Computed values

compound, symmetry, method, result
Li2InBS4, Pc, HSE06, computed Eg^dir 4.01 eV; computed energy gap including spin-orbit interaction 4.00 eV; density 2.96 g cm⁻³; E_compound − E_competing phases 25 meV per atom
Ba2Ni2GeP, C2/m, r2SCAN, V/N 24 Å³/atom